DFT results

ZnGa3Al4 [P4/mmm] | r2SCAN | root-mean-square band velocity at E_F: 15.76 10⁵ m/s | plasma frequency along the a axis: 12.04 eV | ω_p,b: 12.04 eV | unscreened plasma frequency along c: 11.57 eV
LiVCl6 [R-3] | r²SCAN+rVV10 | orientation-averaged dn/dp: 106.09 10⁻³ per GPa | maximum stress-optic constant C: 135.63 per TPa | maximum acousto-optical figure of merit n⁶p²/(ρv³) for longitudinal sound waves: 827.28 10⁻¹⁵ s³/kg | maximum n⁷p²/(ρv) for Brillouin scattering: 8757 10⁻⁹ m² s/kg